crystal & space group & system & method & remark & result \\
\hline
Sc1 Se8 Ti4 & C2, monoclinic & - & r2SCAN & - & atomic volume 22.2 Å^3/atom \\
Ba1 Hf1 N2 & P4/nmm, tetragonal & - & r2SCAN & - & r2SCAN phonon thermal conductivity in the a direction at room temperature from Boltzmann transport theory 7.57 W/m·K; κ_lat,b (300 K, BTE, r2SCAN) 7.57 W/m·K; r2SCAN BTE lattice thermal conductivity along c at room temperature 4.20 W/m·K; phonon mean-free-path at a normalised accumulated thermal conductivity of 0.5 at room temperature (Peierls–Boltzmann equation, r²SCAN) 14.3 nm; isotope-pure κph at room temperature, averaged over directions (BTE, r2SCAN) 6.48 W/m·K; relative weight of four-phonon processes in the scattering of heat-conducting phonons at room temperature (r2SCAN Boltzmann transport) 10.9 % \\
Ga1 P1 S1 Zn1 & R3m, rhombohedral & temperature: 600, bands: hse06, carriers: electrons, doping: 19 & AMSET without the carriers' screening of phonons (r²SCAN's bands fitted to HSE06's, with spin-orbit coupling) & - & AMSET-calculated electron mobility μe at 600 K 60 cm²/Vs; AMSET electron mobility along the second-best axis at 600 K 51 cm²/Vs; POP share of the total electron scattering rate at 600 K (pure crystal) 94 %; polar optical phonon scattering rate of electrons in the pure crystal at 600 K 69.0 per ps; μe (n = 10¹⁹ cm⁻³, 600 K, AMSET) 45 cm²/Vs; AMSET n-type conductivity at 600 K for n = 10¹⁹ cm⁻³ 72 S/cm \\
Al1 P1 S1 Zn1 & R3m, rhombohedral & - & HSEsol & - & calculated smallest direct gap 2.79 eV; volumetric mass density 3.26 g cm⁻³; formation energy ΔEcp relative to the most competing phases 14 meV atom⁻¹ \\
Bi10Te3 & R-3m & - & r2SCAN & only rough, in a semimetal & ωp,mid/ωp,max (principal values) 1 \\
Mg1 O4 Zn3 & Pmn2_1, orthorhombic & wavelength: 248 & HSE06 with independent particles, at long wavelengths & - & static refractive index (HSE06, independent-particle approximation) 1.79; zero-frequency IPA birefringence from the HSE06 band structure 0.009 \\
Ag2ScAlO4 & P-3m1 & - & HSE06 & - & calculated VBM–CBM gap 2.99 eV \\
Bi1 La6 Pt4 & Cmcm, orthorhombic & - & r2SCAN & - & volumetric mass density 9.07 g cm⁻³; formation energy ΔEcp relative to the most competing phases 29 meV atom⁻¹; atomisation energy per atom 5.57 eV per atom; DOS at the Fermi level 0.59 per eV per atom \\
RbTl2Sn2 & I4/mmm & (102) surface & r²SCAN+rVV10 & - & E_surf 0.50 J m⁻² \\
Be1 Ni3 Sc2 & P6_3/mmc, hexagonal & - & r2SCAN & - & electron–phonon coupling constant times mean square phonon energy (r2SCAN, including any spin–orbit correction) 234 meV²; Allen-Dynes logarithmic average frequency ωln (r2SCAN, any SOC correction included) 20.7 meV \\
Ga2 Mn1 Se4 & I-4, tetragonal & - & derived from displacements and Berry phases for the dielectric response (r²SCAN) & - & mean wavenumber of the polar vibrational modes 169 cm-1 \\
Ge1 Ir3 Y4 & Pmm2, orthorhombic & - & r2SCAN & - & atomic volume 21.9 Å^3/atom \\
B1 O3 Sb1 Sr3 & P6_3/mmc, hexagonal & - & DD-r²SCANH with spin-orbit coupling & - & calculated VBM–CBM gap 3.44 eV \\
La2 Rh3 Y2 & C2/m, monoclinic & - & r2SCAN & - & formation enthalpy -0.69 eV per atom \\
Tl2Cu2SnTe4 & Fmm2 & - & HSE06 & - & calculated VBM–CBM gap 0.95 eV \\
Al7 Ga1 N8 & Cm, monoclinic & - & Boltzmann equation in r²SCAN & - & anisotropy factor κ_lat(max)/κ_lat(min) at room temperature from the BTE with the r2SCAN meta-GGA 1.18; minimum over directions of the lattice thermal conductivity κl at room temperature from r2SCAN Boltzmann transport 124.74 W/m·K; mean relative spectral width of the phonon modes at room temperature from Boltzmann transport theory at the r²SCAN level 0.20 %; average lattice thermal conductivity at room temperature (r2SCAN) 139.08 W/m·K \\